formula  space group  system  theory  remark  highest optical phonon frequency at Γ [cm^-1]
eta-Ti3N2  No. 166  at 15 GPa  HSE12  without LO-TO splitting  634